| Crystal | Space group | Case | Functional | E_surf [J m⁻²] |
|---|---|---|---|---|
| orthorhombic RhSbY (210) surface | Pnma | - | r²SCAN | 1.16 |
| CoMoN2 | P63/mmc | (10-10) surface, no spin | PBEsol | 2.32 |